formula	symmetry	case	theory	remark	result
amorphous In2O3	-	O atom (bonded to 3 In; 3.23 Å from the defect) at an O vacancy (charge 0; the missing O was bonded to 3 In; nearest metals In at 1.9 Å, In at 2.0 Å, In at 2.3 Å, In at 2.5 Å and In at 3.4 Å)	HSE06 on r2SCAN geometries	such values missed their lab check; a learned potential made the glass; it may ionize in a larger cell; includes a lasting rearrangement of the glass	¹⁷O NMR quadrupolar coupling parameter C_Q 4.33 MHz
(2×1) dimer reconstruction of silicon (100) bearing one chemisorbed hydrogen atom on each dimer atom	-	reaction Si-H* + In(acac)3 → Si-In(acac)2* + Hacac (ligand exchange on a hydrogen-ended surface), 1.18 nm² cell	HSE06-D3(BJ)//r2SCAN+rVV10	not checked against measurements	energy of adsorption of the unreacted species (exothermic taken as negative) -0.94 eV; ΔE_rxn (separated reactants → separated products) -0.55 eV; net energy change for adsorption plus surface reaction, starting from separated reactants and excluding product desorption -0.83 eV; desorption energy of the gaseous byproduct 0.27 eV
β-Si₃N₄(0001) surface with 6.0 NH₂/nm² and 6.0 NH/nm²	-	reaction Ga-N-H* + Ti(NMe2)4 → Ga-N-Ti(NMe2)3* + HNMe2 (next cycle's ligand exchange; following N-H* + GaMe3 → N-GaMe2* + CH4 and then N-GaMe2* + NH3 → N-GaMe(NH2)* + CH4 and then N-GaMe(NH2)* + NH3 → N-Ga(NH2)2* + CH4; the grafted Ga is bonded to one N and one NH2 of the surface), 1.50 nm² cell	r2SCAN+rVV10	this method missed its lab check on barriers	E_act (adsorbed reactants → TS) 0.78 eV; energy of the transition state with respect to the infinitely separated reactants -0.16 eV; reverse barrier height measured from the adsorbed product state 0.51 eV; overall ΔE‡ including the desorption step (greatest rise from any state to any that follows it) 0.78 eV
a shorted capacitor of wurtzite Zn0.67Mg0.33O (0001) between N-ended HfN(111) electrodes	-	8 cation planes thick, ordered alloy with zigzag chains of the rarer cation, rock-salt HfN strained to fit the film, abrupt single-domain model	PBEsol on r2SCAN+rVV10 geometries	not checked against measurements; an electrode reconstructed; a band edge is near the Fermi level in r2SCAN+rVV10, so carriers may spill into the film	out-of-plane E-field in the film (negative if depolarizing) -3.3 MV/cm
amorphous HfO₂ with a surface OH density of 6.7 nm⁻²	-	Cl atom (bonded to Si; accepting an H bond from O) of intact adsorbed SiMeCl3, coverage 0.84 per nm²	HSE06 ΔSCF on r2SCAN+rVV10 geometries	not checked against measurements; one small patch, and a learned potential made the glass; at best metastable, as a reacted form is lower; a bond of the surface opens	core-level Cl 2p3/2 binding-energy shift (relative to Cl bonded to Si in gaseous SiMeCl3) -1.92 eV
amorphous HfO2 on amorphous In2O3	-	In atom (bonded to 5 O at 2.06 to 2.19 Å; 3.3 Å from the defect's centre; 1.3 Å into the amorphous In2O3 from the interface) at an O vacancy with 2 La in place of 2 Hf beside it (charge 0; 1.6 Å into the amorphous HfO2 from the interface) in a stack	HSE06 ΔSCF	atoms' shifts narrowly missed their lab check; one small model of the interface; includes a wider rearrangement of the stack	ΔE_B(In 3d) relative to the same atom in the defect-free system 0.30 eV
amorphous Ga-Zn-O with Ga:Zn = 5:1	-	Ga atom (bonded to 5 O; to 6 O without the defect; 3.11 Å from the defect) at interstitial H (charge -1; as H on metal; nearest metals Zn at 1.7 Å, Ga at 1.7 Å, Zn at 2.5 Å, Ga at 2.9 Å and Ga at 3.1 Å)	DFT-r2SCAN	such values missed their lab check; a learned potential made the glass; usually not the lowest form at this charge	gallium-71 quadrupolar coupling C_Q 29.3 MHz; electric-field-gradient (EFG) asymmetry η 0.23
4H-silicon carbide	P6₃mc	Mg–B complex (MgSi–BC), 4H polytype, charge -2, spin 1/2, on the quasi-cubic site of C and the quasi-cubic site of Si, about C3v symmetry, nucleus: Si with 4 C at 1.89 to 1.91 Å, 2.89 Å from the atom with the most spin	r2SCAN on HSE06 geometries	the isotropic part lacks core polarization	isotropic hyperfine interaction with the ²⁹Si nucleus -21.5 MHz; anisotropic part b of the silicon-29 hyperfine interaction (where A∥ = a + 2b) -0.06 MHz
zircon (ZrSiO₄)	-	N in an interstitial position (Nᵢ), in the lowest form on its migration path	DFT-PBEsol	not checked against measurements	defect relaxation volume in charge state +3 at E_F = E_VBM 8.2 Å^3; V_rel (q = +3, E_F = CBM) 20.6 Å^3
the reactant complex of the gas-phase ligand exchange Al(CH3)2Cl + SnCl4 → Al(CH3)Cl2 + Sn(CH3)Cl3	-	singlet	PW6B95-D3(BJ)//ωB97X-D3(BJ)	not checked against measurements	relative enthalpy ΔH at 298 K (isolated reactants taken as zero) -40.4 kJ/mol
reaction RhCp(CO)2* → Rh(CO)2* + (Cp)* on Rh(211) precovered with 7.9 O per nm²	-	1.78 nm² cell	optB88-vdW//rev-vdW-DF2	the same calculation in rev-vdW-DF2 missed its lab check on clean surfaces' barriers; the layer rearranges into a higher form than its reference, and a lower one may exist; an adsorbate's ring lies on the surface, and has nearly left its metal	energy barrier for the surface reaction from the adsorbed initial state 0.44 eV
α-Al2O3	R-3c	Ca on Al's site next to F on O's site, charge +1, spin 1/2, about C1 symmetry, nucleus: Al with 6 O at 1.80 to 2.03 Å, 2.0 Å from the atom with the most spin	DD-PBE0 on HSE06 geometries	the isotropic part lacks core polarization	isotropic ²⁷Al HFCC -15.7 MHz; axial part b of the aluminum-27 hyperfine interaction (A∥ = A_iso + 2b) -0.54 MHz
wurtzite aluminum nitride	P6₃mc	N–Sc complex (Nᵢ–Sc_Al), in its lowest form at each charge	DFT-r2SCAN	not checked against measurements	defect relaxation volume in charge state +1 at E_F = E_VBM 17.8 Å^3; V_rel (q = +1, E_F = CBM) 24.5 Å^3; change in formation energy per unit tensile biaxial strain in the (001) plane for charge state +1 with the Fermi level at the valence band maximum -396 meV/%; dE_f/dε for uniaxial stress ∥ [100] (ε > 0 in tension, q = +1, E_F = E_VBM, min. over orientations) -176 meV/%; maximum strain derivative of the defect formation energy over orientations, uniaxial tension along [100], charge state +1, Fermi level at the VBM -71 meV/%
Ru(0001) (clean)	-	band of the skeletal bend at CH bonded to two C and Ru (the lower in wavenumber of 2 such; one mode per cell) at the reacting site before the step C5H5* → C5H4* + H* (earlier: Cp is adsorbed alone), 1.0 nm² cell	r2SCAN+rVV10	not checked against measurements	I_IR per cell (E ⊥ surface) 0.0 km/mol
Mo on the Co site at the CSL interface between Si-terminated CoSi₂(111) and β-Si₃N₄(0001)	-	one solute atom per 0.49 nm², matched at 4:1 surface cells, rotated by 0°, Si3N4 strained by -1.2% and -1.2%	RPBE	the same calculation in r2SCAN missed its lab check; an idealized interface, with no sites tried inside the Si3N4; depends on the coverage, as the cell is narrow; the fracture surfaces are metastable	Rice-Wang change in cleavage work per impurity atom (negative when embrittling), impurity left on the CoSi₂ side of the cleaved interface 0.40 eV
amorphous 1:3:6 indium-gallium-zinc oxide	-	O atom (bonded to 2 Ga and 2 Zn; 2.98 Å from the defect) at an O vacancy holding one H (charge +1; as H on metal; the missing O was bonded to 2 Ga and 2 Zn; nearest metals Zn at 1.8 Å, Ga at 1.9 Å, Ga at 2.4 Å, Zn at 2.4 Å and Ga at 3.5 Å)	DFT-r2SCAN	not checked against measurements; a learned potential made the glass; without the cell's charged background, about 0.2 eV higher per unit of positive charge; with the core hole its sign may differ	initial-state O 1s core-level shift (CLS) from the mean O binding energy in the defect-free film 0.86 eV; initial-state O 1s core-level binding energy shift relative to the same atom in the defect-free structure 0.02 eV